Hg3MnS4 (space group R3m); HSE06; calculated energy gap including spin-orbit interaction 0.90 eV; mass density 6.51 g/cc; energy above the lowest-energy combination of other phases 9 meV/atom